Computed values

Q: What does LDA on r2SCAN+rVV10 geometries give for a t-Hf0.5Zr0.5O2 (100) slab in vacuum (P42/nmc, 8 cation layers) (Miller indices referred to a 3.6 × 3.6 × 5.2 Å cell, alternating Hf and Zr planes, 1 O replaced by NH per 37 Å² cell on each surface) (remark: not checked against measurements; the film left that phase as it relaxed, and what it became depends on the search; sensitive to the arrangement of H)?
A: The absolute difference in E_vac between the top and bottom surfaces is 0.00 eV.

Q: What does r2SCAN + Boltzmann transport with a constant mean free path give for LiRhIn2 (space group Fm-3m) (r2SCAN structure) (remark: this method missed its lab check)?
A: The ordinary RH at 295 K (low-field limit, negative if electron-like) is 0.779 ×10⁻¹⁰ m³/C.

Task: estimate the r2SCAN on r2SCAN+rVV10 geometries result for a Cl atom (in Cl2HSi; bonded to Si; accepting an H bond from O; one of 2 alike) of reacted SiHCl3 (split into Cl2HSi (on O) and Cl (on Ga)) on InGaZnO4 (amorphous, 6.9 surface OH per nm²) (adsorption density 0.86 nm⁻²) (remark: one small patch, and a learned potential made the glass; the surface is metastable, as it has a lower form; other products may be lower).
Answer: Bader charge on Cl in the ground state -0.75 e, QTAIM charge of Cl in the presence of the core hole, including the hole's charge 0.01 e and core-hole-induced increase in the adsorbate's Bader electron count (overestimates CT) 0.14

Task: estimate the PBE0-D3(BJ)//ωB97X-D3(BJ) result for gaseous SiH2Me2 (name: dimethylsilane) (remark: not checked against measurements).
Answer: vertical ionization energy 10.91 eV and first adiabatic ionization energy 9.87 eV